Computed values

## am-InGaZnO4, O atom (bonded to 2 In, 1 Ga and 1 Zn; 2.49 Å from the defect) at interstitial H (charge +1; as a hydroxyl; nearest metals Ga at 2.5 Å, In at 2.6 Å, In at 2.8 Å, Zn at 2.8 Å and Ga at 2.8 Å)
r2SCAN results
remark: such values missed their lab check; a learned potential made the glass; the sign means little, as η is near 1
¹⁷O NMR quadrupolar coupling parameter C_Q: 2.95 MHz
quadrupole asymmetry parameter η: 0.91